{"compound": "beta-silicon nitride", "system": "Mg_Si-P_Si, charge +1, spin 1, about C1 symmetry, nucleus: Si with 4 N at 1.71 to 1.74 Å, 4.57 Å from the atom with the most spin", "method": "DD-PBE0 on HSE06 geometries", "remark": "the isotropic part lacks core polarization", "isotropic part of the ²⁹Si hyperfine tensor [MHz]": 12.3, "²⁹Si dipolar hyperfine coupling T (A∥ = a_iso + 2T) [MHz]": 0.23}
{"compound": "C diffusion along the coincidence interface of Ru(0001) with N-terminated wurtzite AlN(000-1)", "system": "coincidence-site match of 4:3 surface cells, θ = 30°, AlN strain 0.5%, 0.5%", "method": "PBEsol", "remark": "the same calculation in r2SCAN missed its lab check; an idealized interface", "carbon interstitial migration energy in the [21̄1̄0] direction [eV]": 1.68, "carbon interstitial migration energy in the [011̄0] direction [eV]": 1.68}
{"compound": "bare rutile SnO₂(110)", "system": "ordered monolayer of the carboxylic acid C12H24O2 (R-COOH → RCOO* + H*, R = undecyl, H* on a surface anion), packing density 2.33 molecules/nm², 1 per supercell", "method": "rev-vdW-DF2", "remark": "this kind of calculation missed its lab check; sensitive to the slab's thickness", "monolayer thickness (top atom of the uncoated surface to top atom of the molecules, excluding H) [Å]": 7.4}
{"compound": "orthorhombic lead zirconium oxide", "space_group": "Pbam", "system": "point defect Sr_Zr", "method": "r2SCAN", "closest strontium–oxygen distance, charge state 0 [Å]": 2.34, "distance of the Sr atom from the lattice site, charge 0 [Å]": 0.25, "closest strontium–oxygen distance, charge state -2 [Å]": 2.31, "distance of the Sr atom from the lattice site, charge -2 [Å]": 0.17}
{"compound": "cubic Mg₃CdTe₄", "space_group": "P4̄3m", "system": "point defect Naᵢ, alloy with ordered site occupancies", "method": "DD-RSH-CAM", "closest sodium–cadmium distance, charge state +1 [Å]": 3.00}
{"compound": "H interstitial (H_i) near the interface, o-HfO₂(100) on a-Al₂O₃", "system": "amorphous Al₂O₃ layer, 0.2 Å away from interface 1, bonded to 1 oxygen when the charge is +1 and to 2 aluminum when it is -1", "method": "r2SCAN", "remark": "one site in one model; shallow levels aren't counted; its depth differs with its charge", "stable charge state (E_F at VBM of orthorhombic HfO₂) [e]": 1, "most stable charge state for E_F at the conduction band minimum of orthorhombic HfO₂ [e]": -1}
{"compound": "amorphous In-Ga-Zn-O (In:Ga:Zn = 1:2:1)", "system": "O atom (bonded to 3 In and 1 Zn; 2.92 Å from the defect) at an O vacancy with one H 3.9 Å away (charge -1; as H on metal; the missing O was bonded to 1 In, 2 Ga and 1 Zn; the metals nearest to the vacant site are Ga at 1.8 Å, In at 2.0 Å, In at 2.2 Å, Zn at 2.5 Å and In at 3.2 Å)", "method": "r2SCAN", "remark": "such values missed their lab check; a learned potential made the glass; the structure isn't a minimum in HSE06; metals trap two of the electrons, and in HSE06 such forms are almost never as stable as charge +1", "¹⁷O quadrupolar coupling constant C_Q [MHz]": -3.49, "electric field gradient asymmetry parameter": 0.62}
{"compound": "layered hexagonal (held flat) ZnO with Na on 16.7% of the cation sites and In on 16.7% of the cation sites", "system": "stress-free, one quasi-random Zn32Na8In8O48 cell", "method": "HSE06 on r²SCAN+rVV10 geometries", "remark": "not checked against measurements", "energy relative to the wurtzite-type (B4) structure [meV per formula unit]": 48.8}
{"compound": "bare Ag(111) substrate", "system": "ordered monolayer of the alcohol C10H5F17O (R-OH → RO* + ½ H2, R = 1H,1H,2H,2H-perfluorodecyl)", "method": "rev-vdW-DF2", "remark": "this kind of calculation missed its lab check", "packing density with the lowest energy per molecule among 2.32, 2.78 and 3.47 [molecules/nm²]": 2.78}
{"compound": "grain-boundary diffusion of Ti in the fcc Al Σ5 (001) twist boundary", "method": "r2SCAN", "remark": "this method missed its lab check; may depend on the cell's width", "Ti_Al–V_Al pair migration barrier along [310] [eV]": 1.33}
{"compound": "cubic barium fluoride", "space_group": "Fm3̄m", "system": "fluorite lattice, pulled along [100], free to deform laterally and in shear", "method": "r2SCAN", "remark": "past the first instability in r2SCAN", "deformation energy ΔE at 32.5% strain in tension [meV atom⁻¹]": 438.1, "deformation energy ΔE at 35% strain in tension [meV atom⁻¹]": 506.7, "deformation energy ΔE at 37.5% strain in tension [meV atom⁻¹]": 579.2, "deformation energy ΔE at 40% strain in tension [meV atom⁻¹]": 655.0, "deformation energy ΔE at 42.5% strain in tension [meV atom⁻¹]": 733.8, "deformation energy ΔE at 45% strain in tension [meV atom⁻¹]": 815.1}
{"compound": "Si-substituted BAs (F-43m, B-site dopant fraction 3.12%, dopant concentration 1.1×10²¹ cm⁻³)", "system": "neutral dopants in a periodic supercell, undoped r2SCAN lattice parameters, without SOC", "method": "LAK on r²SCAN geometries", "remark": "not checked against measurements", "change in energy on doping of the lowest level arising from the conduction band edge splitting [eV]": -0.127, "lowest-sublevel spectral weight of the split conduction band minimum (CBM) [%]": 86, "energy of the second-lowest split conduction-band-edge level in the doped crystal relative to the undoped edge [eV]": -0.070, "Bloch spectral weight of the next-to-lowest level of the split CB edge [%]": 12}